DFT results

a Si dangling bond (backed by two Si and one O) near the interface of HfO2/SiO2 on Si(001), 0.6 Å into the Si from interface 1, the upper (001) face of Si against SiO2, total charge 0, reaction: Si-H → bare Si + H on a nearby anion | HISS + transition-state theory with a kT/h prefactor (remark: one path at one site in one model; the same calculation in HSE06 missed its lab check) | log10 of the ZPE-corrected forward rate constant in s⁻¹ at 125 °C -32.5 | log10 of the ZPE-corrected forward rate constant in s⁻¹ at 400 °C -13.7
Si dangling bond (three C back-bonds) near the nitrided SiO$_2$/4H-SiC(0001) and (000-1) interfaces, 0.7 Å into the 4H-SiC from interface 1, the Si face, (0001), of 4H-SiC against nitrided SiO2, total charge 0, reaction: Si-H → bare Si + H in a nearby bond | r2SCAN + transition-state theory with a kT/h prefactor (remark: one path at one site in one model; the bonds that change differ from those named; the same calculation in HSE06 missed its lab check) | log10 of the ZPE-corrected forward rate constant in s⁻¹ at 125 °C -42.5 | log10 of the ZPE-corrected forward rate constant in s⁻¹ at 400 °C -19.6 | decadic logarithm of the ZPVE-corrected rate constant of the reverse reaction in s⁻¹ at 125 °C 8.7 | decadic logarithm of the ZPVE-corrected rate constant of the reverse reaction in s⁻¹ at 400 °C 10.6
Si dangling bond bonded to two O atoms and one Si atom near the interface between SiO$_2$ and Si(001) in model 2, 0.9 Å into the amorphous SiO2 from interface 1, total charge 0, reaction: Si-H → H in one of that atom's back bonds | r2SCAN + transition-state theory with a kT/h prefactor (remark: one path at one site in one model; the bonds that change differ from those named; the same calculation in HSE06 missed its lab check) | log10 of the ZPE-corrected forward rate constant in s⁻¹ at 125 °C -17.2 | log10 of the ZPE-corrected forward rate constant in s⁻¹ at 400 °C -4.6 | decadic logarithm of the ZPVE-corrected rate constant of the reverse reaction in s⁻¹ at 125 °C -1.2 | decadic logarithm of the ZPVE-corrected rate constant of the reverse reaction in s⁻¹ at 400 °C 4.8
near-interface Si dangling bond with one O and two Si back-bonds at SiO$_2$-covered Si$_{0.75}$Ge$_{0.25}$(001) strained to Si, 0.7 Å into the Si0.75Ge0.25 from interface 2, total charge -1, reaction: Si-H → H in one of that atom's back bonds | HSE06 + transition-state theory with a kT/h prefactor (remark: one path at one site in one model; a carrier stays in the bands, so the reacting atoms have another charge; this method missed its lab check) | log10 of the ZPE-corrected forward rate constant in s⁻¹ at 125 °C -11.1 | log10 of the ZPE-corrected forward rate constant in s⁻¹ at 400 °C -1.0
a regular Zn-O bond near the interface of amorphous SiO2 on amorphous InGaZnO4, 0.6 Å into the amorphous SiO2 from interface 1, total charge 0, reaction: Zn-O + HCl → Zn-Cl + H-O | r2SCAN + transition-state theory with a kT/h prefactor (remark: one path at one site in one model; not checked against measurements) | log10 of the ZPE-corrected forward rate constant in s⁻¹ at 125 °C -20.3 | log10 of the ZPE-corrected forward rate constant in s⁻¹ at 400 °C -6.5 | decadic logarithm of the ZPVE-corrected rate constant of the reverse reaction in s⁻¹ at 125 °C 8.8 | decadic logarithm of the ZPVE-corrected rate constant of the reverse reaction in s⁻¹ at 400 °C 10.7
a regular Si-Si bond near the interface of SiO2 on relaxed Si0.25Ge0.75(001), 0.7 Å into the Si0.25Ge0.75 from interface 2, total charge 0, reaction: Si-Si + H2 → Si-H + H-Si | HISS + transition-state theory with a kT/h prefactor (remark: one path at one site in one model; a route with other bond changes is lower; not checked against measurements) | log10 of the ZPE-corrected forward rate constant in s⁻¹ at 125 °C -9.4 | log10 of the ZPE-corrected forward rate constant in s⁻¹ at 400 °C -0.1 | decadic logarithm of the ZPVE-corrected rate constant of the reverse reaction in s⁻¹ at 125 °C -14.2 | decadic logarithm of the ZPVE-corrected rate constant of the reverse reaction in s⁻¹ at 400 °C -2.9
a regular Ge-Ge bond near the interface of GeO2 on Ge(001), 1.1 Å into the Ge from interface 1, total charge 0, reaction: Ge-Ge + H2O → Ge-OH + H-Ge | HISS + transition-state theory with a kT/h prefactor (remark: one path at one site in one model; not checked against measurements) | log10 of the ZPE-corrected forward rate constant in s⁻¹ at 125 °C -22.7 | log10 of the ZPE-corrected forward rate constant in s⁻¹ at 400 °C -7.9 | decadic logarithm of the ZPVE-corrected rate constant of the reverse reaction in s⁻¹ at 125 °C -3.6 | decadic logarithm of the ZPVE-corrected rate constant of the reverse reaction in s⁻¹ at 400 °C 3.4
oxygen vacancy near the a-Al$_2$O$_3$/a-In$_3$GaZn$_2$O$_8$ interface, 0.6 Å into the amorphous In3GaZn2O8 from interface 2, total charge 0, reaction: the O vacancy + H2 → 2 H on its cations | r2SCAN + transition-state theory with a kT/h prefactor (remark: one path at one site in one model; more than one step, with one saddle converged; a lower spin state wasn't relaxed; not checked against measurements) | log10 of the ZPE-corrected forward rate constant in s⁻¹ at 125 °C 8.0 | log10 of the ZPE-corrected forward rate constant in s⁻¹ at 400 °C 10.2
host-network oxygen near the interface of a-In$_3$GaZn$_2$O$_8$ covered by a-HfO$_2$, 4.0 Å into the amorphous In3GaZn2O8 from interface 1, total charge +1, reaction: O-H → H on another O, sought towards the channel's middle | HISS + transition-state theory with a kT/h prefactor (remark: one path at one site in one model; not checked against measurements) | log10 of the ZPE-corrected forward rate constant in s⁻¹ at 125 °C 10.2 | log10 of the ZPE-corrected forward rate constant in s⁻¹ at 400 °C 11.6
N3≡Ga• dangling bond near the SiO$_2$/GaN polar-face interfaces, 0.7 Å into the GaN from interface 1, the Ga face, (0001), of GaN against SiO2, total charge 0, reaction: Ga-H + HF → Ga-F + H2 | r2SCAN+rVV10 + transition-state theory with a kT/h prefactor (remark: one path at one site in one model; the H2 is bound to the site; an end point may not be fully relaxed; more than one step, with one saddle converged; not checked against measurements) | log10 of the ZPE-corrected forward rate constant in s⁻¹ at 125 °C 9.5 | log10 of the ZPE-corrected forward rate constant in s⁻¹ at 400 °C 11.1
Si dangling bond back-bonded to three Si atoms near the Al$_2$O$_3$/Si(001) interface, 0.9 Å into the Si from interface 1, the upper (001) face of Si against Al2O3, total charge 0, reaction: Si-H + H′2 → Si-H′ + HH′ | r2SCAN+rVV10 + transition-state theory with a kT/h prefactor (remark: one path at one site in one model; more than one step, with one saddle converged; the same calculation in HSE06 missed its lab check) | log10 of the ZPE-corrected forward rate constant in s⁻¹ at 125 °C -6.7 | log10 of the ZPE-corrected forward rate constant in s⁻¹ at 400 °C 1.5 | decadic logarithm of the ZPVE-corrected rate constant of the reverse reaction in s⁻¹ at 125 °C -6.7 | decadic logarithm of the ZPVE-corrected rate constant of the reverse reaction in s⁻¹ at 400 °C 1.5
N3≡Ga• dangling bond near the Si$_3$N$_4$/GaN polar-face interfaces, 0.6 Å into the GaN from interface 1, the Ga face, (0001), of GaN against Si3N4, total charge 0, reaction: Ga-H → bare Ga + H on a nearby anion | RPBE + transition-state theory with a kT/h prefactor (remark: one path at one site in one model; a route with other bond changes is lower; not checked against measurements) | log10 of the ZPE-corrected forward rate constant in s⁻¹ at 125 °C -15.8 | log10 of the ZPE-corrected forward rate constant in s⁻¹ at 400 °C -3.8 | decadic logarithm of the ZPVE-corrected rate constant of the reverse reaction in s⁻¹ at 125 °C -0.9 | decadic logarithm of the ZPVE-corrected rate constant of the reverse reaction in s⁻¹ at 400 °C 5.0
regular Si-O bond near the interface of Si4O5N2 on Si(001), 0.7 Å into the Si from interface 1, total charge 0, reaction: Si-O + HF → Si-F + H-O | r2SCAN + transition-state theory with a kT/h prefactor (remark: one path at one site in one model; not checked against measurements) | log10 of the ZPE-corrected forward rate constant in s⁻¹ at 125 °C 8.9 | log10 of the ZPE-corrected forward rate constant in s⁻¹ at 400 °C 10.8 | decadic logarithm of the ZPVE-corrected rate constant of the reverse reaction in s⁻¹ at 125 °C -3.7 | decadic logarithm of the ZPVE-corrected rate constant of the reverse reaction in s⁻¹ at 400 °C 3.3
an O vacancy near the interface of Al2O3 on GaN(0001), 1.1 Å into the amorphous Al2O3 from interface 1, the Ga face, (0001), of GaN against Al2O3, total charge +1, reaction: H in the O vacancy → the vacancy + H on a nearby anion | r2SCAN + transition-state theory with a kT/h prefactor (remark: one path at one site in one model; not checked against measurements) | log10 of the ZPE-corrected forward rate constant in s⁻¹ at 125 °C -10.4 | log10 of the ZPE-corrected forward rate constant in s⁻¹ at 400 °C -0.6 | decadic logarithm of the ZPVE-corrected rate constant of the reverse reaction in s⁻¹ at 125 °C 7.5 | decadic logarithm of the ZPVE-corrected rate constant of the reverse reaction in s⁻¹ at 400 °C 9.9